DFT results

Calculations on orthorhombic Ba3B2As4 (P212121) (ε_biax = +2% in the (010) plane) with DFT-PBE (remark: doubtful) yield an electron band mass of 1.01 m_0. With WC, we obtain for monoclinic HfZrS4 (P2/m) (remark: doubtful) an electron band mass of 0.53 m_0. With DFT-PBE, we obtain for cubic Sr2TiSnO6 (Fm-3m) (uniaxially strained by +3% along [110]) (remark: doubtful) an electron band mass of 2.12 m_0. With DFT-r2SCAN, we obtain for rhombohedral RbLiTaNbO6 (R3m) an electron band mass of 0.87 m_0.